Q: What does CCSD(T)//ωB97X-D3(BJ) give for the gas-phase silylation reaction TiBr₄ + Si₂H₆ → Ti(SiH₃)Br₃ + SiH₃Br (remark: not checked against measurements; its basis overbinds saddles with such heavy atoms, so the barrier is probably too low)?
A: The 298 K activation enthalpy for the singlet channel measured from the separated-reactant asymptote is 166.7 kJ mol⁻¹.

Q: What does r2SCAN (VASP) give for Al on In's site at the intrinsic stacking fault on (111) in InP (space group F4̄3m) (in the q = 0 charge state)?
A: The relaxation volume far from the fault is -13.6 Å^3.

Task: estimate the DD-PBE0 on HSE06 geometries result for the Hᵢ–Oᵢ center in monoclinic HfO₂ (charge 0, spin 1/2, about C1 symmetry, nucleus: O with 1 H at 0.97 Å and 3 Hf at 2.26 to 2.38 Å, part of the defect, 2.02 Å from the atom with the most spin) (remark: this charge is never the stable one).
Answer: ¹⁷O A_iso -75.0 MHz, anisotropic part b of the ¹⁷O hyperfine interaction (A∥ = a_iso + 2b) -44.4 MHz, ¹⁷O quadrupole coupling constant 4.53 MHz and local spin population from Voronoi analysis 0.246 electrons

Q: What does LC-ωPBE give for a Si dangling bond (backed by two Si and one Ge, a centre of the Pb family) near the interface of SiO2 on Si0.5Ge0.5(001) strained to Si (0.9 Å into the Si0.5Ge0.5 from interface 1, total charge 0, reaction: Si• + H2 → Si-H + H) (remark: one path at one site in one model; the released atom ends up bonded, not free; the same calculation in HSE06 missed its lab check)?
A: The E_TS relative to neutral DB + H₂(g) is 1.11 eV and the energy of the separated products relative to the separated reactants is 0.95 eV.

Task: estimate the PBE0-D3(BJ)/SMD//B3LYP-D4 result for the aqueous oxidation of the Si-H bond of Si(AsH2)(SiH3)(OH)-H (a cluster model of silicon with arsenic) by peracetic acid (with 3 more explicit water molecules and 1 mol dm⁻³ etchant, oxidation in more than one step, not the most favourable route found) (remark: this method missed its lab check).
Answer: free energy of activation ΔG_act (25 °C, max. rise from reactants or any prior minimum) 95.9 kJ mol⁻¹

Q: What does PBEsol (partly with r2SCAN force constants) + T-matrix and Boltzmann transport give for the Bᵢ defect in c-In₂O₃ (defect charge +3, conc. 1E20 cm-3, temp. 300 K, relaxation-time approx., w/o free-carrier scattering) (remark: the same calculation in r2SCAN missed its lab check on dopants that give free carriers; the defect's scattering is probably a little low)?
A: The 50% accumulation frequency of the lattice thermal conductivity is 1.2 THz and the MFP at the 50% point of the phonon thermal conductivity accumulation function is 180 nm.

Q: What does rev-vdW-DF2 give for a single Au adatom on bare wurtzite ZnO(10-10) (before reaction with the surface) (remark: the same calculation in r2SCAN+rVV10 missed its lab check)?
A: The −E_ads, relative to the free atom (positive for stable adsorption) is 1.47 eV.

Task: estimate the LAK result for Li₂Pt (space group P6/mmm) (crystal structure from r2SCAN) (remark: the lattice has imaginary phonons at 295 K in one or more functionals).
Answer: ballistic-limit conductance per cross-sectional area, current crossing the (0001) plane 0.877 ×10¹⁵ S/m², ballistic-limit conductance per cross-sectional area, current crossing the (101̄0) plane 0.310 ×10¹⁵ S/m², ballistic-limit conductance per cross-sectional area, current crossing the (112̄0) plane 0.302 ×10¹⁵ S/m² and ballistic-limit conductance per cross-sectional area, current crossing the (101̄1) plane 0.727 ×10¹⁵ S/m²

Task: estimate the PBE0-D3(BJ) result for the gas-phase reaction ZrEt(NMe2)3 → ZrH(NMe2)3 + C2H4 (remark: not checked against measurements).
Answer: reaction enthalpy at 298 K 128.0 kJ mol⁻¹ and reaction entropy at 298 K and 1 bar 142 J/(mol K)

Q: What does HSE06 give for polar orthorhombic (Pca21) HfO2 with Gd on 6.25% of the cation sites, Ti on 3.12% of the cation sites and compensating vacancies on 1.56% of the O sites (stress-free, one quasi-random Hf29Gd2TiO63 cell, single domain, axis 1 the long one and 3 along the polarization as counted from fluorite) (remark: not checked against measurements)?
A: The piezoelectric tensor component e33 is -1.60 C/m2, the piezoelectric tensor component e31 is -2.71 C/m2, the piezoelectric tensor component e32 is -1.76 C/m2, the piezoelectric tensor component e15 is -0.38 C/m2 and the piezoelectric tensor component e24 is 0.51 C/m2.

Q: What does HSE06 give for the Nᵢ defect in corundum-type Ga₂O₃ (chemical potentials referenced to the elemental phases) (remark: a lower state may be missing; not checked against measurements)?
A: The defect formation energy at mid-gap is 5.73 eV, the preferred defect charge q with the electron chemical potential at mid-gap is 3 e, the ΔE_f(q = +3) with the Fermi energy at the VBM is -1.23 eV, the ΔE_f(q = 0) with the Fermi energy at the VBM is 5.95 eV and the ΔE_f(q = -1) with the Fermi energy at the VBM is 9.17 eV.

Q: What does LC-ωPBE-D3(BJ)/SMD//B3LYP-D4 give for the formation of SiF₂Cl(OSiH₃) and SiH₃(OH) from HCl and SiF₂(OSiH₃)₂ in aqueous solution (un-ionized molecules at 1 M in pure water, without explicit solvation) (remark: checked against only a few measurements)?
A: The Δ_rG(25 °C) is 30.9 kJ mol⁻¹.

Task: estimate the r2SCAN+rVV10 result for an MFM capacitor at V = 0 (film: Pca21 Hf₀.₅Zr₀.₅O₂ (001), both electrodes: TiN (111) with Ti termination) (8 cation planes thick, ordered alloy, rock-salt TiN strained to fit the film, abrupt single-domain model, polarization counted from cubic fluorite, with 1 O removed for each outermost cation at its top interface, polarized toward the top interface) (remark: not checked against measurements; a band edge is near the Fermi level in r2SCAN+rVV10, so carriers may spill into the film).
Answer: out-of-plane polarization at the film center normalized to the bulk value 86 %

Task: estimate the ωB97X-D3(BJ) result for gaseous NEt3⁺ (doublet, cation of: triethylamine).
Answer: shortest C–H bond 1.098 Å, longest C-H bond 1.104 Å, carbon–carbon bond length 1.534 Å and carbon–nitrogen bond length 1.453 Å

Q: What does r2SCAN give for the Hᵢ–Hᵢ center in tungstenite (WS₂) (space group P6₃/mmc) (2H polytype, at the measured lattice, charge 0, C2h symmetry, local vibrational mode: the 3rd highest of 5, mainly a rattling of the whole H2 molecule)?
A: The vibrational frequency in the harmonic approximation is 665 1/cm and the harmonic wavenumber with deuterium substituted for both of the defect's hydrogen atoms is 503 1/cm.

Task: estimate the transition-state theory on r2SCAN+rVV10 result for the reaction O-[C3H9Si]* + MoO2Cl2 → O-MoOCl2(O[C3H9Si])* at a full inhibitor layer of chlorotrimethylsilane (bound by SiMe3Cl + H* → SiC3H9* + HCl; 2.7 per nm²) on OH-terminated amorphous Al₂O₃ (7.2 OH nm⁻²) (1.11 nm² supercell, gas pressure 10 Pa) (remark: not checked against measurements; one patch of a glass that a learned potential made; the product can fall back, so it assumes a further step that takes 1 s; the slab has a lower form; with estimated vibrations).
Answer: log10 of the net rate per site in s⁻¹ at 250 °C, for this reaction in the absence of competing ones -9.8, log10 of the net rate per site in s⁻¹ at 400 °C, for this reaction in the absence of competing ones -10.6 and log10 of the net rate per site in s⁻¹ at 550 °C, for this reaction in the absence of competing ones -11.3